Simulation summary

compound  system  method  remark  log10 of the uptake rate on Cu(111) over that on HfO2 (150 °C)  log10 of the uptake rate on Cu(111) over that on HfO2 (250 °C)  log10 of the uptake rate on Cu(111) over that on HfO2 (350 °C)
Cu(111) (clean) vs. a-HfO2 (6.7 OH nm⁻²)  initial uptake of (cyclopentadienyl)tris(dimethylamido)hafnium after the inhibitor acetylacetone (enol) (100 Pa; a layer with a one-molecule gap in each cell wherever it stays), precursor at 10 Pa  transition-state theory on optB88-vdW//r2SCAN+rVV10 (no better than guessing on published processes)  r2SCAN+rVV10 missed its lab check on sticking probabilities; first steps on ideal surfaces, not a film's selectivity; one patch of a glass that a learned potential made; this approach missed its lab check on selectivity; uptake on Cu(111) is rough; uptake on HfO2 is rough  14.2  12.4  10.8